Calculated properties

SCAN run on Ba2SrZr2TiO9 (P-3m1), on the lattice of Ba2SrZr2PbO9 finished: direction-averaged hole mass m_h (harmonic mean) = 1.317 mₑ
r2SCAN meta-GGA run on hexagonal CsZnP (P-6m2), -1.6% uniaxial strain along [1-100] (remark: doubtful) finished: direction-averaged hole mass m_h (harmonic mean) = 0.277 mₑ
MGGAC run on hexagonal ScInS2 (P63/mmc) finished: direction-averaged hole mass m_h (harmonic mean) = 0.330 mₑ
r2SCAN meta-GGA run on orthorhombic AgH2OCl (Pmma), +1% biaxial strain in the (001) plane (remark: doubtful) finished: direction-averaged hole mass m_h (harmonic mean) = 1.075 mₑ